DFT results

| Formula | Space group | System | Method | Remark | Ionization potential [eV] |
|---|---|---|---|---|---|
| rhombohedral Sb₂SSeTe | No. 160 | 2D sheet, thickness 1 layer | PBE+D3 | doubtful | 5.44 |
| SnSi2Ge3 | I-4m2 | (100) surface, 8.2 Å film, hydrogen-capped | GGA-PBE | - | 4.41 |
| sanmartinite (zinc tungstate) | - | (001) facet, 5.0 Å thick film | GGA-PBE | - | 7.83 |
| ScGaO3 | R-3 | (11-20) surface, 10.4 Å film | DFT-LDA | - | 6.94 |